{"formula": "CH2CC* → CHCC* + H* on Al/Cu-terminated θ-CuAl2(101)", "xc": "harmonic transition-state theory on RPBE//rev-vdW-DF2", "remark": "the surface itself rearranges; the barrier may be far too high, as the path may not begin at the reactant's lowest pose", "200 °C forward rate constant, log10(k/s⁻¹)": 0.9, "300 °C forward rate constant, log10(k/s⁻¹)": 3.1, "400 °C forward rate constant, log10(k/s⁻¹)": 4.7, "lg(k_rev/s⁻¹) at 300 °C, site-normalised, unit coverages": 5.2}
{"formula": "Al(111) (clean surface)", "case": "ordered monolayer of the thiol C12H10S (R-SH → RS* + ½ H2, R = biphenyl-4-yl), 4.15 molecules/nm², 2 per cell", "xc": "rev-vdW-DF2", "remark": "this kind of calculation missed its lab check; such tilts were far too large", "average cant angle of the tails, measured from the surface normal [deg]": 33.5}
{"formula": "baddeleyite (ZrO2)", "case": "vacancy–Si complex (V_Zr–Si_Zr), charge -4, C1 symmetry, local vibrational mode: the highest of 3, mainly a stretch of O-Si", "xc": "r²SCAN", "remark": "its lab check passed, but had no case like this", "harmonic vibrational frequency [cm-1]": 1078, "harmonic frequency with the defect's ²⁸Si replaced by ³⁰Si [cm-1]": 1065, "harmonic wavenumber after ¹⁶O → ¹⁸O isotopic substitution of one oxygen atom 1.58 Å from the defect's silicon [cm-1]": 1056}
{"formula": "hydrolytic cleavage of Si-O in Si(OH)2F-OH facilitated by H3PO4, in water", "case": "3 extra explicit H2O, [etchant] = 1 M, associative pathway", "xc": "ωB97M-V/C-PCM//B3LYP-D4", "remark": "this method missed its lab check; the change with temperature is unreliable", "log10 of the Eyring rate constant per bond (s⁻¹) at 80 °C and 1 M etchant": 1.7, "log10 of the Eyring rate constant per bond (s⁻¹) at 160 °C and 1 M etchant": 1.6}
{"formula": "W at the coincidence interface of Cu(111) with two sheets of graphene", "case": "one solute per 0.66 nm² of interface, 12:13 surface-cell match, rotation angle 16.1°, graphene under -1.5% and -1.5% in-plane strain", "xc": "RPBE+D4", "remark": "not checked against measurements; an idealized interface, with no sites tried inside the graphene", "energy change on moving the solute from a substitutional site in bulk Cu to the most stable segregation site [eV]": -0.01}
{"formula": "Si2CN4", "sg": "Aea2, No. 41", "case": "W interstitial", "xc": "r²SCAN with HSE06 band edges", "remark": "a lower state may be missing; such peaks were too low in GaN", "E_em (radiative e⁻ capture, initial charge +1) [eV]": 2.48}
{"formula": "bare monoclinic HfO2(001)", "case": "surface Hf atom (bonded to 5 O, and to F of the adsorbate; 0.9 Å below the adsorbate-free surface's top heavy atom) beside intact adsorbed SF6, coverage 0.95 per nm²", "xc": "r²SCAN on r²SCAN+rVV10 geometries", "remark": "the surface is metastable, as it has a lower form", "initial-state Bader charge of Hf (no core hole) [e]": 2.60, "Q_Bader of Hf (final state, incl. core-hole charge) [e]": 2.74}
{"formula": "isolated Br atom on free-standing pristine single-layer 1H-WS2", "xc": "rev-vdW-DF2 on r²SCAN+rVV10 geometries", "remark": "barely checked against measurements", "atomic binding energy at the strongest binding site (free-atom reference, exothermic positive) [eV]": 0.81, "relative energy at the most stable site, ½ Br2 reference [eV]": 0.43}